Calculated properties

a-SiCN:H with 39 at.% H (modeled as Si$_{36}$N$_{22}$C$_{28}$H$_{54}$), reaction Si-H + H2S → Si-SH + H2 of one molecule with one Si-H bond, 3 typical bonds, averaged by PBE0-D3(BJ) on r2SCAN+rVV10 geometries (remark: barely checked against measurements; the glass is a bond-switching model; probably about 0.2 eV too low, to judge by coupled cluster on molecules) => TS energy (relative to the isolated molecule and bare glass) 1.78 eV, E$_{a}$ (from the molecule's lowest state next to the bond) 2.23 eV
adsorbed SiHF$_{3}$ on Si-terminated tetragonal MoSi$_{2}$(112) by rev-vdW-DF2 => ΔE$_{ZPE}$,ads 0.01 eV, q$_{Bader}$(ads) -0.05 e, adsorption-induced work function shift Δφ for a surface area of 1.24 nm² per adsorbate 0.27 eV, highest unscaled harmonic adsorbate frequency ω$_{max}$ 2269 1/cm
the gas-phase dissociative electron attachment e⁻ + ZrCl2Br → ZrClBr⁻ + Cl by PBE0-D3(BJ)//ωB97X-D3(BJ) (remark: not checked against measurements; a ground state's spin is unsure) => thermochemical threshold E$_{th}$(0 K) 3.90 eV
decomposition of chemisorbed or physisorbed Ti(NH)Br to surface-bound TiNBr and H on N/Ti-terminated TiN(100) by rev-vdW-DF2 (remark: this method missed its lab check; the barrier may be too low, as DFT didn't follow the whole path; the top lies below the separated reactants or products) => activation energy (E$_{a}$) relative to the adsorbed reactant state 0.93 eV